* SnMnCs$_{2}$Te$_{4}$ (space group Fddd): r2SCAN+rVV10 avg. spin mag. moment per Mn (own + induced) 5 μ_B
* Zn$_{2}$Mg$_{7}$ (space group P-3m1): r2SCAN meta-GGA plasma energy ħω_p 6.92 eV, square root of the mean-square Fermi velocity 10.1 ×10⁵ m/s, ρλ 10.8 ×10⁻¹⁶ Ω m², lowest free-carrier plasma energy 6.76 eV, highest plasma frequency ω$_{p}$ in any direction 7.00 eV, product of bulk resistivity and mean free path (ρ$_{0λ}$) along the optimal axis 10.5 ×10⁻¹⁶ Ω m²
* AgCuZnSiTe4 (space group I-4): r2SCAN+rVV10 electric field gradient (EFG) V$_{zz}$ at silver nuclei -1.63 ×10²¹ V/m², (V$_{xx}$ − V$_{yy}$)/V$_{zz}$ at the Ag site 0.00, electric field gradient (EFG) V$_{zz}$ at copper nuclei -1.54 ×10²¹ V/m², (V$_{xx}$ − V$_{yy}$)/V$_{zz}$ at the Cu site 0.00, magnitude of C$_{Q}$(Cu) 8.18 MHz, highest-frequency Cu NQR line 4.09 MHz
* Bi$_{2}$BaO$_{5}$ (space group Cmcm): r2SCAN meta-GGA (remark: metallic, and in good metals electrons carry most of the heat) B/G 3.76, longitudinal speed of sound 4.24 km/s, shear-wave speed c$_{s}$ 1.88 km/s, Debye sound velocity v$_{D}$ 2.12 km/s, characteristic Debye temperature Θ 242 K, glass limit of κ$_{lat}$ 0.66 W m⁻¹ K⁻¹